Simulation summary

Compound & Symmetry & Case & Method & Remark & Result \\
\hline
C$_{10}$H$_{12}$Co$_{2}$N$_{2}$O$_{10}$ & P2$_{1}$/c & (010) surface plane, outermost layer half a layer of H, subsurface half a layer of CN, half a layer of CH, half a layer of CH, H, half a layer of CN, H, C, O, O, half a layer of H and C & r2SCAN+rVV10 & - & E$_{surf}$ 0.21 J/m^2 \\
Ca$_{3}$Ga$_{3}$Al$_{2}$ & Cmcm & (001) surface plane, outermost layer Ca, subsurface Al & r2SCAN meta-GGA & - & workfunction 2.80 eV \\
CdAl$_{4}$O$_{7}$ & C2/c & (100) surface plane, outermost layer half a layer of CdO, subsurface AlO$_{2}$ & r2SCAN meta-GGA & - & E$_{surf}$ 1.24 J/m^2 \\
SrHf(BO3)2 (10-14) surface & R-3 & O termination above O and SrHfB2O2, from the bulk band edges & HSE06 hybrid DFT & - & ionization potential (IP) 7.84 eV \\
beta-Si$_{3}$N$_{4}$ & - & Si$_{\mathrm{N}}$-P$_{\mathrm{Si}}$ pair & PBE0 & P_Si–Si_N(-2) can rearrange into a lower defect; some electrons of P_Si–Si_N(-3) may be the host's own; P_Si–Si_N can rearrange into a lower defect & (2−/3−) thermodynamic transition level above the valence band edge 5.74 eV \\
Bi$_{2}$Fe$_{2}$Ga$_{2}$O$_{9}$ & Pbam & (100) surface plane, outermost layer Bi, subsurface GaO & r2SCAN+U & - & local moment on the iron atoms nearest the surface 3.82 Bohr magnetons \\
Ti$_{2}$VIr & Ama2 & (111) surface plane, outermost layer 2 Ti, subsurface 2 Ir and, on the other side, outermost layer TiV, subsurface TiV and 2 Ir & r2SCAN meta-GGA & - & average surface energy 2.45 J/m^2; mean direction-averaged surface stress (tensile positive) 1.2 N/m \\
BaAu$_{2}$Sn$_{2}$ & P4/nmm & (112) surface plane, outermost layer AuSn, subsurface Ba$_{2}$Au$_{2}$Sn$_{2}$ & r2SCAN meta-GGA & - & mean in-plane tensile surface stress 1.1 N/m \\
w-AlN & - & B$_{\mathrm{Al}}$ center, optimal growth conditions for forming the defect & r2SCAN with HSE06 band edges & - & defect formation enthalpy with the Fermi energy at midgap 2.06 eV \\
MgCd3O4 & P-43m & F on O's site, in the growth that favours it most & r2SCAN with HSE06 band edges & - & defect formation enthalpy with the Fermi energy at midgap -0.94 eV \\
KV$_{4}$O$_{10}$ & Cmcm & - & r2SCAN+U & - & calculated E$_{CBM}$ − E$_{VBM}$ in the gapped spin channel 2.98 eV \\
PbSnTe$_{2}$ & R3m & N$_{\mathrm{Te}}$ center, Wyckoff site 3a, x = 0, y = 0, z = 0.77 & HSE06 hybrid DFT & - & acceptor ionization energy (0/−) 0.00 eV; (0/−) thermodynamic transition level below the conduction band edge 0.53 eV \\
Ba$_{7}$Ca$_{2}$Mn$_{3}$Cr$_{2}$O$_{20}$ & C2/m & (001) surface plane, outermost layer O, subsurface half a layer of Ba and Cr & r2SCAN+U & - & E − E$_{VBM}$ of occupied surface states 0.15 eV; mean in-plane tensile surface stress -0.1 N/m \\
ordered W$_{0.5}$Mo$_{0.5}$Se$_{2}$ & P-6m2 & Se$_{\mathrm{Mo}}$ center, optimal growth conditions for forming the defect & r2SCAN+rVV10 with HSE06 band edges & further charges may be stable & formation energy at the VBM for charge state +2 3.41 eV; formation energy at the VBM for charge state +1 3.17 eV; formation energy at the VBM for charge state 0 3.05 eV; formation energy at the VBM for charge state -1 3.75 eV; formation energy at the VBM for charge state -2 5.15 eV \\
SrCa3Hf4O12 & Pm & Ca vacancy, site 1b at 0.5 0.5 0.41 & r2SCAN with HSE06 band edges & - & FWHM at 300 K of the luminescence from electron capture by a centre of charge -1 0.69 eV \\
Sr$_{2}$Mg$_{0.25}$Ca$_{0.75}$WO$_{6}$ & I4/m & random alloy & r2SCAN meta-GGA & The cell didn't keep the structure that is given, since the atoms of one kind of site moved 0.35 Å together, so its values are those of a distorted form & mean Mg–O bond distance in the given structure 2.13 Å; mean Ca–O bond distance in the given structure 2.27 Å \\
Ba$_{x}$Sr$_{1-x}$MoO$_{4}$ (x = 0.1) & I4$_{1}$/a & random alloy & r2SCAN meta-GGA & - & ΔH$_{mix}$ 2.5 meV per atom; interaction parameter Ω 0.167 eV per shared site; ρ 4.71 g/cm3; V/V$_{Vegard}$ − 1 0.0 % \\
Ca2LaCu6 & P6/mmm & (10-10) surface, ending in CaCu2 over LaCu2 & r2SCAN meta-GGA & - & E$_{surf}$ 1.04 J/m^2 \\
HgCdTe2 & Pmn21 & interstitial Cd, in the growth that favours it most & r2SCAN+rVV10 with HSE06 band edges & further charges may be stable & defect formation enthalpy with the Fermi energy at midgap 1.35 eV \\
InGaZnO$_{4}$ & P2/m & W$_{\mathrm{In}}$-F$_{\mathrm{O}}$ pair, ordered alloy structure & r2SCAN meta-GGA & F_O–W_In(+4) may not be converged; W_In(+3) may not be converged & binding energy E$_{b}$ ((F$_{\mathrm{O}}$–W$_{\mathrm{In}}$) (q = +4) formed from F$_{\mathrm{O}}$ (q = +1) + W$_{\mathrm{In}}$ (q = +3), positive if bound) -0.90 eV \\
langasite-type La$_{3}$Ga$_{5}$SnO$_{14}$ & - & V$_{\mathrm{Sn}}$ center & r2SCAN with HSE06 band edges & By its imaginary polar vibration the perfect crystal would distort at 0 K, and these numbers are for the undistorted form & unpaired-electron count n$_{unp}$ at a net charge of +2 0.00; unpaired-electron count n$_{unp}$ at a net charge of +1 1; unpaired-electron count n$_{unp}$ at a net charge of 0 0.00; unpaired-electron count n$_{unp}$ at a net charge of -1 1; unpaired-electron count n$_{unp}$ at a net charge of -2 0.00; unpaired-electron count n$_{unp}$ at a net charge of -4 0.00 \\
Ca$_{2}$SnO$_{4}$ & Pbam & F$_{\mathrm{O}}$ center, Wyckoff position 4h (0.14, 0.81, 0.5) & r2SCAN with HSE06 band edges & - & unpaired-electron count n$_{unp}$ at a net charge of +1 0.00; unpaired-electron count n$_{unp}$ at a net charge of 0 1; unpaired-electron count n$_{unp}$ at a net charge of -1 0.00 \\
Ga$_{2}$Al$_{4}$O$_{9}$ & P-3c1 & (0001) surface plane, outermost layer Ga, subsurface 3 O, from the bulk band edges & HSE06 hybrid DFT & - & conduction band minimum below the vacuum level 0.73 eV \\
Ag2GaAlO4 & P-3m1 & Ag vacancy, in equilibrium with the phases into which the crystal would decompose & r2SCAN with HSE06 band edges & - & formation energy at the VBM for charge state 0 2.16 eV; formation energy at the VBM for charge state -1 2.28 eV \\
Ca2Ir5B4 & Fmmm & (001) surface, ending in half a plane of Ir over Ca & r2SCAN meta-GGA & - & outward relaxation of surface Ir atoms relative to the slab center -0.10 Å \\
HfCoGa & P-62m & (10-10) surface plane, outermost layer half a layer of Ga, subsurface HfCoGa & r2SCAN meta-GGA & - & workfunction 4.33 eV \\
Zn2SeS & R3m & (11-20) surface, ending in Zn2SeS over Zn2SeS, from the bulk band edges & HSE06 hybrid DFT & - & conduction band minimum below the vacuum level 3.71 eV \\
double perovskite Ba$_{2}$InTaO$_{6}$ & - & W$_{\mathrm{Ta}}$ center & HSE06 hybrid DFT & - & (+/0) thermodynamic transition level above the valence band edge 3.76 eV; donor ionization energy (+/0) 2.12 eV; acceptor ionization energy (0/−) 4.35 eV; (0/−) thermodynamic transition level below the conduction band edge 1.53 eV \\
MgSeO$_{4}$ & Cmcm & Zn$_{\mathrm{Mg}}$ center, atomic chemical potentials pinned by the products of host decomposition & r2SCAN with HSE06 band edges & - & formation energy at the VBM for charge state 0 0.29 eV \\
zinc-blende AlAs & - & Si$_{\mathrm{Al}}$-Si$_{\mathrm{Al}}$ pair & HSE06 hybrid DFT & - & binding energy E$_{b}$ (E$_{F}$ at the VBM, positive if bound) -0.35 eV; binding energy E$_{b}$ (E$_{F}$ at midgap, positive if bound) -0.35 eV; binding energy E$_{b}$ (E$_{F}$ at the CBM, positive if bound) 0.44 eV; binding energy E$_{b}$ (neutral pair from neutral constituents, positive if bound) 0.44 eV \\
bixbyite In$_{2}$O$_{3}$ & - & W$_{\mathrm{In}}$-C$_{\mathrm{O}}$ pair & HSE06 hybrid DFT & a level of C_O–W_In may be missing; shallow levels aren't counted & minimum stable charge 1 e \\
La$_{3}$AlCrS$_{7}$ & P2$_{1}$ & (001) surface plane, outermost layer S, subsurface S and La, from the bulk band edges & r2SCAN meta-GGA & - & ionization potential (IP) 4.63 eV \\